Crystal; Symmetry; Case; Theory; Remark; Orbital moment of the most magnetic element [μB]
MgFeIr2; Fm-3m; (110) surface, 4.3 Å film; r2SCAN; doubtful; 0.094